r2SCAN+rVV10 on r2SCAN geometries run on Si(100)-(2×1), with one H on each dimer atom, then modified (H replaced by F: 5.1 per nm²), recoil ejection of F from the surface, kick along the outward normal to the F atom, which has 1 F-Si bond to the surface and is outermost, 1.18 nm² cell at 0 K (remark: the same calculation in r2SCAN missed its lab check on differences between elements' cohesive energies) finished: energy required to fully detach neutral F without re-optimisation of any atomic positions = 5.78 eV